Simulation summary

| Crystal | Case | Method | Remark | Ionisation energy I (mean of top and bottom faces) [eV] | E$_{ea}$ averaged over the two sides [eV] | Theoretical band gap (counting any surface states) [eV] |
|---|---|---|---|---|---|---|
| free-standing (100) film of 5 cation layers cut from body-centred tetragonal (P42/mnm) ZnO | indexed on a 5.5 × 5.5 × 3.3 Å cell, bare | r²SCAN+rVV10 | not checked against measurements; the k-mesh can miss a band edge | 5.82 | 4.54 | 1.28 |